transition-state theory on RPBE//r2SCAN+rVV10 predicts that the etch step (*Ge)GeH2(OH) + H2O(g) → *GeH + GeH2(OH)2(g) (H2O breaking the last Ge-Ge back bond) on Ge(111), with one H on each top Ge atom (1.25 nm² cell) (remark: r2SCAN+rVV10 missed its lab check on barriers) has a log10 of the forward rate per vacant site (s⁻¹) from the gas at a reactant partial pressure of 1 Torr and 25 °C of -22.5, a log10 of the forward rate per vacant site (s⁻¹) from the gas at a reactant partial pressure of 1 Torr and 250 °C of -11.9 and a log10 of the forward rate per vacant site (s⁻¹) from the gas at a reactant partial pressure of 1 Torr and 600 °C of -6.1.

r2SCAN gives interstitial O near the interface of amorphous SiO2 on amorphous InGaZnO4 (model 2) (4.0 Å into the amorphous InGaZnO4 from interface 2, bonded to 2 In + 1 Zn at charge +1, bonded to 2 In + 1 Zn at charge -2, Fermi level at the VBM of amorphous InGaZnO4, against O2 molecules) (remark: one site in one model; the defect moves or rebonds away from this site; not converged with the cell's size; its depth differs with its charge; not checked against measurements) a defect formation energy in charge state -1 of 1.74 eV.

r2SCAN-D4/SMD//B3LYP-D4 gives the aqueous cleavage of the Si-Si bond of SiF3-SiH2BH3⁻ (a cluster model of boron-doped silicon) by F⁻ (3 additional explicit water molecules, 1 M etchant, associative mechanism) (remark: this method missed its lab check; continuum solvation is poor at so high a charge; a lower path may exist) a Gibbs free energy of activation ΔG‡ at 25 °C for the greatest climb from the reactants or any previously reached minimum of 107.7 kJ mol⁻¹ and a decadic logarithm of the Eyring–Polanyi rate per bond in s⁻¹ at 25 °C with etchant at 1 mol dm⁻³ of -6.1.

r2SCAN+rVV10//rev-vdW-DF2 predicts that the reaction AlCl* + H* → Al* + HCl* on Al/Cu-terminated η2-CuAl(001) (axes b < c < a) (remark: this method puts whole depositions too far uphill) has an energy change of the surface reaction, each species adsorbed on its own of 1.62 eV.

LAK ΔSCF on r2SCAN geometries gives an In atom (with a share of the trapped electrons; neighbours O at 2.16, 2.21, 2.25 and 2.43 Å; nearest metal Ga at 2.73 Å; 2.66 Å from the defect) at interstitial H (charge -1; as a hydroxyl; nearest metals Ga at 2.6 Å, In at 2.7 Å, In at 2.7 Å, Zn at 2.8 Å and Zn at 2.8 Å) in amorphous In-Ga-Zn oxide (In:Ga:Zn = 3:1:2) (remark: not checked against measurements; a learned potential made the glass; metals trap two of the electrons, and in HSE06 such forms are almost never as stable as charge +1; includes a lasting rearrangement of the glass; without the cell's charged background, about 0.2 eV higher per unit of positive charge) an In 3d chemical shift in binding energy, referenced to the average of all In sites in the defect-free film of 0.00 eV.

rev-vdW-DF2 predicts that adsorbed MoO<sub>2</sub>Cl<sub>2</sub> on Si-terminated Mo<sub>3</sub>Si(110) carrying 7.4 pre-adsorbed Cl per nm² (1.35 nm² surface supercell) (remark: this method missed its lab check on clean surfaces; the layer rearranges into a higher form than its reference, and a lower one may exist; it may split as it lands) has an E<sub>ads</sub> − E<sub>ads</sub>(clean surface), positive if weaker of 1.96 eV.

HSE06 predicts that a B substitutional on Si next to Si on the N site (B<sub>Si</sub>–Si<sub>N</sub>) in β-silicon nitride (charge +1, spin 1/2, on the N site with 3 Si at a mean 1.73 Å, about C1 symmetry, nucleus: Si with 4 N at 1.71 to 1.86 Å, 2.83 Å from the atom with the most spin) (remark: the isotropic part lacks core polarization) has an A<sub>iso</sub>(²⁹Si) of -15.8 MHz and a b(²⁹Si) (A∥ = a + 2b) of -1.27 MHz.

HSE06 on r2SCAN geometries predicts that an O atom (bonded to 1 In, 1 Ga and 1 Zn at 1.81 to 2.12 Å) in amorphous In-Ga-Zn-O (In:Ga:Zn = 2:1:3) (defect-free quenched configuration #7) (remark: such values missed their lab check; a learned potential made the glass) has a C_Q(¹⁷O) of 5.74 MHz.

r2SCAN-D4//ωB97X-D3(BJ) predicts that the complex of Ta(CH<sub>3</sub>O)<sub>5</sub> with atomic chlorine that precedes the gas-phase abstraction yielding Ta(CH<sub>3</sub>O)<sub>4</sub>(HCHO) and HCl (doublet state) (remark: not checked against measurements) has a 298 K enthalpy referenced to the isolated reactants of -115.4 kJ mol⁻¹.

HSE06 on r2SCAN+rVV10 geometries predicts that perovskite SrTiO3 with 4 Ba for Sr in 8 formula units (one quasi-random cell, (110) film at -2% biaxial strain, space group Ama2) (remark: not checked against measurements; for one orientation of the dopants) has a calculated VBM–CBM gap of 3.5 eV.

ωB97X-D3(BJ) predicts that the transition state of the gas-phase reaction Hf(CH3)2Cp2 + Si(NH2)4 → Hf(CH3)2(NH2)Cp + Si(NH2)3(cyclo[CHCHCHCHCH]) (singlet path; second reactant: a molecular model of an amino group; surface modeled: silicon nitride) (remark: another of the model's groups binds in the highest saddle, which may lie too low) has an imaginary frequency magnitude of 124 cm⁻¹, an additional inter-reactant Hf–N bond distance of 2.35 Å, a Hf-N MBO (additional reactant–reactant bond) of 0.44 and a q<sub>Hirshfeld</sub> (first reactant fragment) of -0.16 e.

ωB97X-D3(BJ) gives the transition state of the gas-phase ligand metathesis of ReF<sub>6</sub> with TiCl<sub>4</sub> yielding ReClF<sub>5</sub> and TiCl<sub>3</sub>F (doublet path, step 2 of 2) a Ti-F internuclear distance for the bond formed in going from reactants to products of 1.91 Å and a bond order (Mayer) of the Ti–F bond formed on going from reactants to products of 0.49.